First-principles data

| formula | symmetry | system | functional | remark | result |
|---|---|---|---|---|---|
| CsRbTl₂Hg₂S₄ | P2 | (001)-plane biaxial strain: -0.5% | DFT (r2SCAN) | - | lowest zone-centre optic mode frequency (negative when imaginary) 14.96 cm⁻¹; relative permittivity ε_r (electronic contribution, averaged over directions) 4.609; direction-averaged n(0) 2.147 |
| Cs₂ScAlTe₄ | C2 | (001)-plane biaxial strain: +2% | DFT (PBEsol) | - | cell volume per atom 42.3 Å^3/atom |
| Pd₆Ge₂S | P6̄2m | - | WC | - | cell volume per atom 14.7 Å^3/atom |
| FeNi3B2 | Fmm2 | - | r2SCAN-L | not the ground state; doubtful: it includes the strain energy of another functional's geometry | ΔH_f -0.20 eV atom⁻¹ |
| Na₂ScO₆Br | R3̄ | - | DFT (r2SCAN) | - | ΔH_f -1.33 eV atom⁻¹ |
| Ru3Rh | Pm-3m | - | rSCAN | - | N(E) within ~0.4 eV of E_F 1.011 states/eV per atom |
| Mg₂Pt | I4/mcm | lattice fixed to that of Mg₂Ni | DFT (PBEsol) | - | e-ph resistivity at 300 K (I ∥ ab) 7.255 micro-ohm cm; c-axis ρ_e-ph at 300 K 10.50 micro-ohm cm; λ_e-ph 0.168; electron mean free path at 300 K 20.76 nm |
| VZnGa2 | P4/mmm | - | DFT (r2SCAN) | - | N(E) within ~0.2 eV of E_F 0.508 states/eV per atom; average Fermi velocity 4.385 10⁵ m/s; spin polarization near E_F 43.83 %; largest local magnetic moment (spin contribution) 1.267 μ_B; intraband plasma frequency ω_p (isotropic average) 5.184 eV; intraband plasma frequency ω_p (E ∥ ab) 5.019 eV |